According to r2SCAN+rVV10, Na6P2O5S3 (P1, #1) has a calculated Eg (direct) of 4.01 eV.